[PET-OMAD-S (machine-learned potential)] Na2Cd3SeS3 (space group R3m, no. 160): energy of formation = -0.70 eV per atom
[RPBE] Si3Ge2Sn (space group P3m1, no. 156) (remark: doubtful): density of states within about 0.2 eV of the Fermi level = 0.048 states/eV per atom
[PBEsol] HfTi2, (100) film, about 7 Å thick ({111} on the underlying cubic axes), with Ta for the outermost Ti: mean distance to the nearest neighbour = 2.817 Å, height between the outermost atoms = 5.236 Å, distance from a replaced site to the nearest atom of the rest of the film = 2.740 Å
[LDA] zeta-Fe2N-type CV2(0 1 0) slab, slab thickness = 5.7 Å: work function = 3.82 eV
[r2SCAN] FeCoB (space group Ima2), C substituting for B, 12.5% C: density of states within about 0.4 eV of the Fermi level = 0.513 states/eV per atom, spin polarisation near the Fermi level = -50.59 %, net spin moment of the cell = 28.71 μB, largest spin moment on one atom = 2.433 μB
[PBEsol] Sc9Al2InN12 (space group C2/m, no. 12): mean distance from In to its 6 nearest neighbours = 2.262 Å, mean distance from Al to its 6 nearest neighbours = 2.128 Å
[r2SCAN+D3(BJ)] Li3Cd (space group Fm-3m), (110) surface, 13.9 Å film (remark: doubtful: it includes the strain energy of another functional's geometry): surface energy = 0.77 J/m²
[MACE-MPA-0 (machine-learned potential)] CdZnSiO4 (space group I212121), Al substituting for Si, 1 in 4: substitution energy = 1.50 eV
[AM05] NaCu2 (space group Fd-3m, no. 227): density of states within about 0.4 eV of the Fermi level = 0.275 states/eV per atom
[PBE] LaPt2GeSi(0 1 0) slab (space group Pmm2, no. 25), slab thickness = 10.8 Å: work function = 3.82 eV
[SevenNet-0 (machine-learned potential)] MgSnSb2 (space group R3m): volume = 35.8 Å³ per atom
[HSE06@PBE] chalcopyrite AgGaS2(1 1 0) slab, slab thickness = 7.9 Å: calculated band gap = 2.86 eV [experiment: bulk AgGaS2 (chalcopyrite, I-42d): band gap 2.68 eV]
[LDA] AgCu (space group P3m1), (11-20) surface, 8.2 Å film: work function = 4.67 eV
[PBE+D3(BJ)] Fe2AsCl (space group P4mm, no. 99): net moment = 1.16 μB per atom
[r2SCAN+D3(BJ)] ordered Hf0.5Zr0.5Se1.5Te0.5 (space group P3m1, no. 156), S substituting for Te, 1 of 4 replaced (remark: doubtful: the average over energy may be far from the value at the Fermi level itself, and can even change the other way): density of states within about 0.4 eV of the Fermi level = 0.114 states/eV per atom
[MACE-MPA-0+D3(BJ) (machine-learned potential)] Al6Sb5P (space group Cm, no. 8): energy of formation = -0.14 eV per atom
[PBEsol] MgGePAs(11-20) slab (space group R3m, no. 160), slab thickness = 4.0 Å: surface energy = 0.34 J/m²
[PBEsol] lithium-intercalated graphite (LiC6), (10-10) surface plane, slab thickness = 14.9 Å: mean distance to the nearest neighbour = 1.524 Å, distance between the film's outermost nuclei = 13.58 Å, shortest distance between two atoms = 1.292 Å
[r2SCAN] Sb2BiBrI2(1 0 0) slab (space group P2_1, no. 4), slab thickness = 8.7 Å: ionization potential = 5.52 eV
[PET-OMat-S (machine-learned potential)] RbKLa2Te4 (space group C2/m): energy of formation = -1.50 eV per atom
[PBEsol] chalcopyrite AgGaTe2(1 1 0) slab, slab thickness = 4.5 Å: surface energy = 0.28 J/m²
[PBE] Mn2PtNi9 (space group P4/mmm): volume = 11.7 Å³ per atom
[LDA] ordered Hf0.5Ti0.5N(1 1 0) slab (space group P4/mmm, no. 123), slab thickness = 4.3 Å: density of states within about 0.2 eV of the Fermi level = 0.517 states/eV per atom
[r2SCAN] YMnSi (space group P4/nmm, no. 129): net moment = 0.65 μB per atom